| Formula | Space group | Method | Colour parameter L* | CIELAB red-green coordinate a* | CIELAB b* (+ yellow, − blue) | C*ab |
|---|---|---|---|---|---|---|
| YPt3Ga2 | P6/mmm | r2SCAN meta-GGA | 80 | -5 | 10 | 11 |